First-principles data

According to GGA-PBEsol, TiTaHfRu₃ in P3m1 has an E_form of -0.59 eV per atom.

At the r²SCAN+rVV10 level, NbPt₂Al in P4/mmm shows an E_form of -0.87 eV per atom.

According to r²SCAN, Y₃Ga₂InN₆ in C2/m has an E_form of -0.91 eV per atom.

At the TM level, Zr2SiGe in Pmn21 (remark: doubtful: it includes the strain energy of another functional's geometry) shows an E_form of -1.02 eV per atom.

At the GGA-PBEsol level, Mg₅TiAl₂ in C222 shows an E_form of 0.04 eV per atom.

According to GGA-PBEsol, BaVNiP₂ in I-4m2 has an E_form of -0.94 eV per atom.

At the HSE level, Pd₂HfGe₂ in I4/mmm shows an E_form of -0.61 eV per atom.

According to rSCAN, CsRbAuP in Ama2 (remark: doubtful: it includes the strain energy of another functional's geometry) has an E_form of -0.52 eV per atom.

According to r²SCAN, Hg2TiSe2S2 in Fmm2 has an E_form of -0.64 eV per atom.

At the r²SCAN level, Hg2OS in Cm shows an E_form of -0.21 eV per atom.

At the r²SCAN+rVV10 level, Ti2WNi in P4/mmm shows an E_form of -0.19 eV per atom.

According to HSE, Sr₂AlVO₆ in Fm-3m has an E_form of -2.91 eV per atom.

At the RPA@r²SCAN level, Zr2GaC in R3m shows an E_form of -0.80 eV per atom.

At the r²SCAN-L level, ordered Hg₀.₂₅Cd₀.₇₅Se in P-43m shows an E_form of -0.57 eV per atom.

According to r²SCAN, SrSn2S3 in I4/mmm has an E_form of -1.08 eV per atom.

According to DFT-LDA, CsAlC2O6 in R-3 has an E_form of -2.24 eV per atom.

At the PET-OMat-S (machine-learned potential) level, CdNi2Si2 in I4/mmm shows an E_form of -0.17 eV per atom.

According to GGA-PBEsol, WMoAl10 in P312 has an E_form of -0.20 eV per atom.

At the optB88-vdW level, TiWS₂Te₂ in P3m1 shows an E_form of -0.71 eV per atom.

At the r²SCAN+rVV10 level, CaNiZn in Imma (remark: doubtful: it includes the strain energy of another functional's geometry) shows an E_form of -0.19 eV per atom.

According to PET-OMat-S+D3(BJ) (machine-learned potential), Ga₃PAs₂ in Pmm2 has an E_form of -0.32 eV per atom.

According to r²SCAN+rVV10, Hg₃ZnSe₂Te₂ in Amm2 has an E_form of -0.28 eV per atom.

At the r²SCAN+rVV10 level, TaNiGe in P-6m2 (remark: doubtful: it includes the strain energy of another functional's geometry) shows an E_form of -0.31 eV per atom.

At the GGA-PBEsol level, SrCaNBr in R3m shows an E_form of -1.48 eV per atom.